DFT results

GGA-PBE predicts that the (11-20) surface of Al2PAs (P3m1) (7.9 Å film) (remark: doubtful: it includes the strain energy of another functional's geometry) has a surface energy of 0.7 J/m^2.

GGA-PBE gives the (0001) surface of rhombohedral Sb (R-3m) (14.7 Å film) (remark: doubtful: the k-mesh, or the interpolation on it, may be too coarse) a density of states N(E) averaged over approximately EF ± 0.2 eV of 0.109 states/eV per atom.